First-principles data

Mo2Ta3W(010) surface (space group Amm2, No. 38), d_slab = 9.6 Å | EAM (force field) | surface energy γ: 2.52 J m⁻²